DFT results

When Ta2Co2GaAs (I-42d) is calculated with DD-r2SCANH with spin-orbit coupling, the difference between the lowest direct and fundamental band gaps (E_dir − E_g) in DD-r2SCANH is 0.00 eV.

When the (0001) surface plane of Ba3GaN3 (P63/m) is calculated with r2SCAN+rVV10, the surface energy σ is 0.6 J/m2.

We ran r2SCAN meta-GGA on HMg3Ti2 (Cmcm) and found that its largest atomic magnetic moment is 0.55 μB, its μ_0M is 0.00 T, its magnitude of the spin polarisation of the Fermi-level density of states is 0.00 % and its energy change from FM to the most stable non-FM ordering is -41 meV per magnetic atom.

We ran r2SCAN+rVV10 on the (0 1 0) surface plane of CsLaMgTe3 (Cmcm) and found that its semilocal ionization energy is 3.60 eV and its electron affinity E_ea calculated with a semilocal XC functional is 1.41 eV.